Computed values

Compound & Symmetry & System & Theory & Remark & Result & measured \\
\hline
ZrMoS4 & P-6m2 & iodine substituting for sulfur (next to 3 Zr), under -1.6% of biaxial strain in the (0001) plane, 1 in 16 & PBE+D3(BJ) & - & DOS within ~0.4 eV of EF 0.244 states/eV per atom & - \\
Fe5Rh4Co & P4/m & - & GGA-PBE & - & largest atomic spin magnetic moment 3.144 μB & - \\
(001) FeB-type titanium monosilicide surface & - & 5.0 Å film & RPBE & - & vacuum work function 3.96 eV & - \\
iron selenide & P4/nmm & two-dimensional crystal, 4 layers & LDA & doubtful & DOS within ~0.2 eV of EF 0.747 states/eV per atom & - \\
Fe2CoPt & Immm & - & EAM (force field) & - & cell volume per atom 11.5 Å3/atom & - \\
WReO6 & P4/mbm & vanadium substituting for tungsten, 1 in 4 & GGA-PBEsol & - & lattice parameter a 5.335 Å; c lattice constant 7.535 Å; mean dopant–neighbour distance over the 6 closest atoms 1.885 Å; ΔV_atom/V_atom -0.611 % & - \\
KMgBi & P4/nmm & neutral Bi vacancy, 24-atom cell, from the pure elements & r²SCAN & - & defect formation enthalpy ΔHf 3.35 eV & - \\
tantalum pentoxide & Cmmm & - & GGA-PBEsol & - & lattice parameter a 3.845 Å; cell length b 13.01 Å; c lattice constant 3.863 Å & - \\
δ-tungsten mononitride & P-6m2 & neutral tungsten vacancy, 36-atom cell, W-rich & GGA-PBEsol & - & defect formation enthalpy ΔHf -2.66 eV & - \\
(110) rocksalt indium nitride surface & - & 11.5 Å film & PBE+D3 & - & computed band gap 0.00 eV & bulk InN (phase not stated): band gap = 0.7 eV (typical value) \\
Si2GeO6 & C222 & - & HSE06@PBE & - & computed band gap 6.57 eV & - \\
TaSe2 & - & sheet & GGA-PBEsol & - & computed band gap 0.00 eV & - \\
SnPtS2Se2 & Pm & two-dimensional crystal, 2 layers & LDA & doubtful & E_vac − E_CBM 4.75 eV & - \\
Zn2SSe & Cm & (010) surface, 7.8 Å film & PBE0@PBE & - & E_vac − E_CBM 2.87 eV & - \\
Li5NCl2 & R-3m & oxygen substituting for nitrogen, 1 in 4 & AM05 & doubtful & net spin magnetization integrated over the cell 0.474 μB; largest atomic spin magnetic moment 0.006 μB & - \\
tetragonal SiS2 & I-42d & (110) surface, 10.0 Å film & PBE+D3(BJ) & - & E_vac − E_VBM 6.73 eV & - \\
ordered Sc0.5In0.5N & - & (11-20) thin film, about 8 Å thick ({110} on the underlying cubic axes), with As for the outermost N & rev-vdW-DF2 & - & computed band gap 0.00 eV & - \\
Ga4Ta3NbO16 & I-42m & - & r²SCAN & - & electron band mass 0.60 m_0 & - \\
Ga6N5P & Cm & oxygen substituting for nitrogen (site 3 of 5), 1 in 10 & r²SCAN & - & lattice parameter a 17.40 Å; cell length b 3.313 Å; c lattice constant 5.332 Å; mean dopant–neighbour distance over the 4 closest atoms 2.056 Å; ΔV_atom/V_atom 1.313 % & - \\
GST124 & R3m & two-dimensional crystal, 1 layer & r2SCAN+rVV10 & doubtful & E_vac − E_VBM 5.29 eV & - \\
NaMoO2 & R-3m & (11-20) surface, 4.2 Å film & GGA-PBEsol & - & specific surface energy 1.39 J/m² & - \\
InGaSe2 & R3m & - & PET-OMAD-S+D3(BJ) (machine-learned potential) & - & cell volume per atom 25.0 Å3/atom & - \\
karrooite (MgTi2O5) & Cmcm & (001) surface, 15.2 Å film & GGA-PBE & - & computed minimum direct band gap 2.591 eV & bulk MgTi2O5 (Cmcm): band gap = 3.6 eV (298 K) \\
(001) B1 magnesium telluride surface & - & 9.0 Å film & TPSS & doubtful: it includes the strain energy of another functional's geometry & specific surface energy 0.29 J/m² & - \\